First-principles data

Calculations on an O atom (neighbours Ga at 1.81 Å (which has 4 O), In at 2.12 Å (5 O), In at 2.16 Å (5 O); 3.39 Å from the defect) at an O vacancy (charge 0; the missing O was bonded to 4 In; nearest metals In at 1.9 Å, In at 2.1 Å, In at 2.3 Å, In at 3.0 Å and Ga at 3.2 Å) in amorphous In-Ga-O with In:Ga = 3:1 with HSE06 ΔSCF on r²SCAN geometries (remark: not checked against measurements; a learned potential made the glass; it may ionize in a larger cell) yield an O 1s core-level binding energy shift relative to the O average in the defect-free film of -0.34 eV.
With PBEsol ΔSCF on r²SCAN+rVV10 geometries, we obtain for an O atom (bonded to Mo) of intact adsorbed MoOCl4 on hydroxylated monoclinic HfO2(-111), with 2.3 terminal OH and 2.3 bridging OH per nm² (coverage 0.76 per nm²) (remark: not checked against measurements; partly dissociated, with a bond stretched by over 18%; a bond of the surface opens; less sure, as electrons probably drifted into a level that the hole pulls down) an O 1s binding energy shift relative to O bonded to Mo in gas-phase MoOCl4 of -2.43 eV.
Calculations on an O atom (of a hydroxyl; neighbours Ga at 1.90 Å (which has 4 O), Zn at 2.00 Å (4 O); H at 0.975 Å; 0.97 Å from the defect) at an O vacancy holding two H (charge +2; as one H on metal and a hydroxyl; the missing O was bonded to 2 Ga and 1 Zn; nearest metals Ga at 1.9 Å, Ga at 2.0 Å, Zn at 2.9 Å, Ga at 3.3 Å and Ga at 3.3 Å) in amorphous oxide with a metal composition of In:Ga:Zn = 1:3:2 with HSE06 ΔSCF on r²SCAN geometries (remark: a learned potential made the glass; without the cell's charged background, about 0.2 eV higher per unit of positive charge) yield an O 1s core-level binding energy shift relative to the O average in the defect-free film of 1.92 eV.
With r²SCAN ΔSCF, we obtain for an O atom (neighbours In at 2.09 Å (which has 5 O), In at 2.11 Å (6 O), In at 2.12 Å (6 O); 2.71 Å from the defect) at interstitial H (charge -1; as H on metal; nearest metals Zn at 1.7 Å, In at 1.9 Å, Zn at 2.4 Å, In at 3.1 Å and Ga at 3.5 Å) in amorphous InGaZnO4 (remark: not checked against measurements; a learned potential made the glass; usually not the lowest form at this charge; without the cell's charged background, about 0.2 eV higher per unit of positive charge) an O 1s core-level binding energy shift relative to the O average in the defect-free film of -0.89 eV.
Calculations on an O atom (neighbours Zn at 1.91 Å (which has 4 O), In at 2.04 Å (5 O), In at 2.11 Å (5 O)) in amorphous oxide with a metal composition of In:Ga:Zn = 3:1:2 (quenched structure 5, no defects) with LAK ΔSCF on r²SCAN geometries (remark: not checked against measurements; a learned potential made the glass) yield an O 1s core-level binding energy shift relative to the O average in the defect-free film of -0.41 eV.
With PBEsol ΔSCF on r²SCAN+rVV10 geometries, we obtain for an O atom (bonded to 2 Si of the surface) of adsorbed atomic O on clean CoSi2(111) surface with Si–Co–Si trilayer termination (areal coverage of 0.91 per square nanometer) (remark: not checked against measurements; a bond of the surface opens) an O 1s BE shift from O with 2 bonded H neighbors in H2O vapor (WF of the adsorbate-free surface added) of -4.20 eV.
Calculations on an O atom (in OS; bonded to S, and to Ru of the surface) of reacted SOCl2 (split into OS (on Ru) and 2 × Cl (on Ru)) on Ru(0001) slab with an ordered (2×2) overlayer of O adatoms in threefold hcp positions (¼ monolayer) (areal coverage of 0.99 per square nanometer) with r²SCAN ΔSCF on r²SCAN+rVV10 geometries (remark: not checked against measurements; other products may be lower) yield an O 1s core-electron binding energy shift (ΔCEBE) relative to O bound to S in an isolated SOCl2 molecule once the adsorbate-free substrate's work function is added of -4.03 eV, an O 1s BE shift, initial-state part (adsorbate-free surface WF added, reference: O bonded to S in gas-phase SOCl2) of -0.48 eV and a final-state contribution to the O 1s core-level shift relative to O bonded to S in gas-phase SOCl2, with the work function of the adsorbate-free surface added of -3.55 eV.
With HSE06 ΔSCF, we obtain for an O atom (bonded to 2 Al at 1.67 to 1.68 Å with an angle of 150°; 3.3 Å into the amorphous Al2SiO5 from the interface at the Ga face (0001) of GaN) in a stack of Al2SiO5-on-GaN heterostructure with (0001) substrate orientation (remark: atoms' shifts narrowly missed their lab check; one small model of the interface) an O 1s chemical shift from the average binding energy in the bulk-like region of the amorphous Al2SiO5 of -1.64 eV.
Calculations on an O atom (bonded to H and C; accepting an H bond from O, donating an H bond to O) of intact adsorbed acetylacetone (enol) on dehydrated amorphous SiO2 with strained, exposed Si sites and 1.4 free OH/nm² (areal coverage of 0.69 per square nanometer) with HSE06 ΔSCF on r²SCAN+rVV10 geometries (remark: not checked against measurements; one small patch, and a learned potential made the glass; the surface is metastable, as it has a lower form; at best metastable, as a reacted form is lower) yield a core-level O 1s binding-energy shift (relative to O bonded to H and C in gaseous Hacac) of 0.92 eV.
With r²SCAN ΔSCF, we obtain for an O atom (bonded to 3 Mo at 2.00 to 2.10 Å; 1.2 Å outside the electrode's outer plane) in a stack of amorphous SiO2 capacitor with Mo(110) electrodes and 1.8 excess O atoms per nm² (remark: atoms' shifts narrowly missed their lab check; one small model of the interface; the stack has a lower, rebuilt form; the shift's zero is unsure by a few tenths of an eV) an O 1s binding energy shift relative to the average in amorphous SiO2 at 3 to 5.5 Å from the metal of -2.21 eV.
Calculations on an O atom (bonded to C and Ti, and to Al of the surface; one of 2 alike) of intact adsorbed Ti(OMe)4 on bare RuAl(110) (coverage 1.00 per nm²) with r²SCAN ΔSCF on r²SCAN+rVV10 geometries (remark: not checked against measurements) yield a core-level O 1s binding-energy shift (relative to O bonded to C and Ti in gaseous Ti(OMe)4, after adding the adsorbate-free surface's work function) of -0.90 eV, an initial-state part of the O 1s shift (relative to O bonded to C and Ti in gaseous Ti(OMe)4, after adding the adsorbate-free surface's work function) of 1.20 eV and a final-state (screening) part of the O 1s shift (relative to O bonded to C and Ti in gaseous Ti(OMe)4, after adding the adsorbate-free surface's work function) of -2.10 eV.
Calculations on a pair made of nitrogen-site oxygen and gallium-site zinc in wurtzite gallium nitride (charge 0, atom: O with 3 Ga at 1.96 to 1.98 Å and 1 Zn at 2.19 Å, part of the defect) with r²SCAN ΔSCF (remark: such values missed their lab check) yield an O 1s binding energy minus that of oxygen substituting for nitrogen in charge state +1 of -0.74 eV, an O 1s initial-state CLS vs. O_N (q = +1) of -0.82 eV and a final-state component of the O 1s CLS (vs. O_N with q = +1) of 0.08 eV.